Simulation summary

We ran PBEsol on Mg3O6Sc2 (space group R3m, no. 160) and found that its elastic Debye temperature is 608.8 K. We ran HSE06 on MoN4Ta3 (space group P-6m2, no. 187) and found that its bulk modulus is 374 GPa. We ran HSE06 on In3La2ScTe6 (space group Cm, no. 8) (remark: doubtful) and found that its mean electron mass is 0.50 m_e. We ran GFN1-xTB (tight binding) on Se3Ti2 (space group R-3c, no. 167) (+1% biaxial strain in (0001), no Poisson relaxation) and found that its density of states within about 0.2 eV of the Fermi level is 4.123 states/eV per atom, its energy relative to the unstrained cell is 2.500 meV/atom and its mean in-plane stress, positive in tension is 1.522 GPa.